Simulation summary

- orthorhombic Ta$_{2}$CN(100) surface in Imm2, orthorhombic, 7.4 Å thick film: PW91 (remark: doubtful: it includes the strain energy of another functional's geometry) surface energy 3.0 J/m2